DFT results

SnS2, sheet
functional: DFT (PBE)
mean in-plane Young's modulus of the sheet: 81.89 N/m

InGaS3, 2D sheet
functional: PET-OMat-S (machine-learned potential)
mean in-plane Young's modulus of the sheet: 83.15 N/m

MoO2, sheet
functional: PET-MAD-S 1.6 (machine-learned potential)
mean in-plane Young's modulus of the sheet: 235.3 N/m

WTe2, 2D sheet
functional: DFT (PBE)
mean in-plane Young's modulus of the sheet: 86.09 N/m

NaGaSSe, sheet
functional: PET-MAD-S 1.6 (machine-learned potential)
mean in-plane Young's modulus of the sheet: 18.62 N/m

TiSSe, 2D sheet
functional: PET-MAD-S 1.6 (machine-learned potential)
mean in-plane Young's modulus of the sheet: 64.16 N/m

MoS2, sheet
functional: DFT (PBE)
mean in-plane Young's modulus of the sheet: 124.0 N/m

WS2, 2D sheet
functional: DFT (PBE)
mean in-plane Young's modulus of the sheet: 138.7 N/m

Bi, 2D sheet
functional: DFT (LDA)
mean in-plane Young's modulus of the sheet: 29.14 N/m

WNbTe4, 2D sheet
functional: PET-OMat-S (machine-learned potential)
mean in-plane Young's modulus of the sheet: 47.91 N/m

LuNaAsCl, 2D sheet
functional: PET-MAD-S 1.6+D3(BJ) (machine-learned potential)
mean in-plane Young's modulus of the sheet: 48.52 N/m

ordered GeS0.5Se0.5, 2D sheet
functional: DFT (PBEsol)
mean in-plane Young's modulus of the sheet: 42.29 N/m

MoSTe, 2D sheet
functional: CHGNet 0.3.0 (machine-learned potential)
mean in-plane Young's modulus of the sheet: 44.31 N/m

Sb2Te3, 2D sheet
functional: PET-OMat-S (machine-learned potential)
mean in-plane Young's modulus of the sheet: 43.00 N/m

WSSe, 2D sheet
functional: DFT (PBEsol)
mean in-plane Young's modulus of the sheet: 137.0 N/m

FeCl2, 2D sheet
functional: MACE-MPA-0 (machine-learned potential)
mean in-plane Young's modulus of the sheet: 34.92 N/m

AsSbSe2Te, 2D sheet
functional: MACE-MPA-0 (machine-learned potential)
mean in-plane Young's modulus of the sheet: 34.41 N/m

WSe2, 2D sheet
functional: DFT (PBE)
mean in-plane Young's modulus of the sheet: 116.1 N/m

GeBi2SeTe3, 2D sheet
functional: rev-vdW-DF2
mean in-plane Young's modulus of the sheet: 67.10 N/m

SnSe2, 2D sheet
functional: DFT (PBEsol)
mean in-plane Young's modulus of the sheet: 61.02 N/m

Sb2OSe2, 2D sheet
functional: DFT (r2SCAN)
remark: doubtful: the k-mesh, or the interpolation on it, may be too coarse
mean in-plane Young's modulus of the sheet: 108.7 N/m

Ge, 2D sheet
functional: DFT (PBEsol)
mean in-plane Young's modulus of the sheet: 52.91 N/m

InTe, 2D sheet
functional: DFT (PBE)
mean in-plane Young's modulus of the sheet: 39.91 N/m

WO2, 2D sheet
functional: MACE-MPA-0 (machine-learned potential)
mean in-plane Young's modulus of the sheet: 69.98 N/m

GaTe, 2D sheet
functional: DFT (PBE)
mean in-plane Young's modulus of the sheet: 52.83 N/m

CsF, 2D sheet
functional: DFT (PBEsol)
mean in-plane Young's modulus of the sheet: 25.76 N/m

BiAsSe2Te, 2D sheet
functional: DFT (PBE)
mean in-plane Young's modulus of the sheet: 56.73 N/m

ScSbSeTe2, 2D sheet
functional: PET-OMat-S (machine-learned potential)
mean in-plane Young's modulus of the sheet: 58.84 N/m

VS2, 2D sheet
functional: SevenNet-l3i5 (machine-learned potential)
mean in-plane Young's modulus of the sheet: 64.90 N/m

InS, 2D sheet
functional: SevenNet-0 (machine-learned potential)
mean in-plane Young's modulus of the sheet: 48.62 N/m

PtTe2, sheet
functional: DFT (PBE)
mean in-plane Young's modulus of the sheet: 58.04 N/m

KBiCl4, 2D sheet
functional: DFT (PBEsol)
mean in-plane Young's modulus of the sheet: 14.24 N/m